Computed values

r2SCAN meta-GGA predicts that YBi3V4O16 (space group C222) has a V 3d orbital occupancy per atom of 2.9, a vanadium 3d band centre (filled states only, valence band top at zero) of -3.33 eV, an O 2p orbital occupancy per atom of 4.8 and an oxygen 2p band centre (filled states only, valence band top at zero) of -2.37 eV.
r2SCAN shifted to the HSE06 gap predicts that TlYP2S6 (space group P2_1) has a photon energy at which the direct absorption coefficient reaches 1 μm⁻¹ of 3.29 eV, a computed offset of the absorption onset above the band gap of 0.31 eV, a photon energy at which the direct absorption coefficient reaches 10 μm⁻¹ of 3.83 eV, a linear absorption coefficient (direct transitions, 589 nm) of 0.00 per μm and a theoretical maximum power conversion efficiency of a 0.5 μm thick solar cell from direct absorption of 2.1 %.
r2SCAN+U predicts that Fr2PuO5 (space group P4/mmm) has a size of the spin moment per plutonium atom with spin-orbit interaction included of 1.09 Bohr magnetons.
r2SCAN+rVV10 shifted to the HSE06 gap predicts that C2H10O3S (space group P21/c) has a photon energy at which the direct absorption coefficient reaches 1 μm⁻¹ of 6.59 eV, a computed offset of the absorption onset above the band gap of 0.17 eV, a photon energy at which the direct absorption coefficient reaches 10 μm⁻¹ of 6.79 eV, a linear absorption coefficient (direct transitions, 589 nm) of 0.00 per μm and a theoretical maximum power conversion efficiency of a 0.5 μm thick solar cell from direct absorption of 0.0 %.
r2SCAN meta-GGA predicts that ScNiCuSn (space group F-43m) (remark: metallic, and in good metals electrons carry most of the heat) has a Wiedemann–Franz electronic thermal conductivity at 300 K of 28 W/m-K, a B/G ratio of 2.54, a longitudinal wave velocity of 5.03 km s⁻¹, a transverse sound velocity of 2.55 km s⁻¹, an average sound speed v_avg of 2.86 km s⁻¹, a Debye temp. of 342 K and a minimal lattice thermal conductivity (k_min) of 0.91 W/m-K.
r2SCAN+U+rVV10 gives CsSrVBr6 (space group P312) a Cs 5p orbital occupancy per atom of 6.0, a cesium 5p band centre (filled states only, valence band top at zero) of -6.89 eV, a V 3d orbital occupancy per atom of 3.4, a vanadium 3d band centre (filled states only, valence band top at zero) of -1.57 eV, a Br 4p orbital occupancy per atom of 5.6 and a bromine 4p band centre (filled states only, valence band top at zero) of -1.56 eV.
r2SCAN meta-GGA predicts that La2IrGa (space group P2_1/m) has a nearest-neighbour bond length d(Ir–Ga) of 2.71 angstrom and a nearest-neighbour bond length d(La–Ir) of 2.90 angstrom.
r2SCAN meta-GGA gives tau-Mo2Co21B6 an average net Bader charge per Mo atom of 0.81 e, an average net Bader charge per Co atom of 0.05 e and an average net Bader charge per B atom of -0.45 e.
r2SCAN meta-GGA gives La6RhIn2 (space group P-62m) a density of states at the Fermi energy of 1.09 per eV per atom.
r2SCAN meta-GGA gives Pa2MoSi2 (space group P4/mbm) an atomic volume of 19.5 Å³ per atom.
r2SCAN+U gives CuTiTeO6 (space group C2/c) a highest spin moment in any atom-centred sphere of 0.76 Bohr magnetons and a stabilization energy of the best altermagnetic state over the best competing magnetic state of -0.2 meV per magnetic atom.
r2SCAN+rVV10 gives the 119Sn Mössbauer spectrum of Ba13Sn8Si6P22 (space group I-42m) an isomer shift (IS) at the Sn site relative to CaSnO3 or SnO2 of 2.46 mm/s, a quadrupolar splitting for Sn of 1.44 mm/s, an electric field gradient (EFG) V_zz at tin nuclei of -17.1 ×10²¹ V/m² and an asymmetry parameter η of the Sn EFG tensor of 0.30.
r2SCAN+rVV10 predicts that C19H15ClN2O (space group P-1) has an electron DOS mass m_de of 5.8 m₀, an effective DOS N_c (T = 300 K) of 3.5e+20 cm⁻³, an energy difference between the first and second conduction bands of 0.02 eV, a m_h* of 15 m₀, a valence-band density-of-states effective mass of 9.2 m₀ and a valence band effective density of states N_v at 300 K of 7e+20 cm⁻³.
r2SCAN+rVV10 predicts that CsRb2I2Br (space group I4/mmm) has a computed spin-orbit-corrected direct band-gap energy of 4.07 eV.
r2SCAN meta-GGA gives CsCu(SO4)2 (space group C2/m) a CBM effective mass of 5.70 m₀.
r2SCAN meta-GGA gives Y2Pt4Al3Ge (space group P-4m2) a color coordinate L* of 77, a CIELAB a* (+ red, − green) of 1, a CIELAB b* of 6 and a CIELAB chroma of 6.